DFT results

At the HSE06 level, Nb2Te3O11 (space group No. 18) shows a calculated energy band gap of 3.88 eV.
At the r²SCAN level, the Ba-Mg-Ag-Al compound Ba2MgAg4Al3 (space group No. 115) shows a calculated energy band gap of 0.00 eV.
According to HSE06, Sr2PtBiN (strontium platinum bismuth nitride) (space group No. 123) has a calculated energy band gap of 0.00 eV.
At the HSE06 level, HgGaBr (mercury gallium bromide) (space group No. 156) shows a calculated energy band gap of 0.06 eV.